Computed values

Compound & Symmetry & System & Method & Remark & Result \\
\hline
CoPt3O6 & Cmmm & at 4 GPa & r²SCAN & not the ground state; without LO-TO splitting & top optical phonon 756 cm-1 \\
SnSi3 & P3m1 & -3% uniaxial strain along [0001] & r²SCAN & - & mean transverse strain 0.481 % \\